Computed values

Q: What does r2SCAN+U give for Be₄NiO₅ (Pmn2₁)?
A: The computed VBM–CBM gap is 2.59 eV.

Task: estimate the r2SCAN meta-GGA result for Nd₄Sb₂O (I4/mmm).
Answer: mass density 7.29 g cm⁻³ and total DOS at the Fermi energy 0.519 per eV per atom

Q: What does r2SCAN meta-GGA give for the (10-11) surface of TiCrAs (P-62m)?
A: The γ_surf is 1.57 J m-2.

Task: estimate the r2SCAN+rVV10 result for Hf₄S₅ (I4/m).
Answer: total magnetic moment per atom 0.00 μB/atom

Task: estimate the r2SCAN meta-GGA result for Co20Ni3B6 (Fm-3m).
Answer: mass density 8.45 g cm⁻³, ΔE vs. competing phases 64 meV per atom, cohesive energy per atom 5.09 eV atom⁻¹ and total DOS at the Fermi energy 0.83 per eV per atom

Q: What does r2SCAN+rVV10 give for YTaF₈ (P1̄)?
A: The total magnetic moment per atom is 0.00 μB/atom.

Q: What does r2SCAN+rVV10 give for LaBiRuO5 (P2/m)?
A: The mass density is 7.92 g cm⁻³, the ΔE vs. competing phases is 51 meV per atom and the cohesive energy per atom is 5.51 eV atom⁻¹.

Task: estimate the r2SCAN+rVV10 result for Sr₂PtHg (Amm2).
Answer: shear modulus G 20 GPa and modulus of elasticity 53 GPa

Q: What does r2SCAN+U give for MnGeSiO₆ (Pmn2₁)?
A: The bulk elastic modulus is 271 GPa.

Task: estimate the r2SCAN meta-GGA result for Ga2ZrO3 (P21/m).
Answer: total magnetic moment per atom 0.00 μB/atom

Q: What does r2SCAN+rVV10 give for WO3(N2O4) (P21)?
A: The mass density is 4.11 g cm⁻³, the ΔE vs. competing phases is 28 meV per atom and the cohesive energy per atom is 4.84 eV atom⁻¹.

Task: estimate the r2SCAN+rVV10 result for YBi2CuO6 (P2/m) (no spin).
Answer: mass density 8.05 g cm⁻³ and cohesive energy per atom 4.91 eV atom⁻¹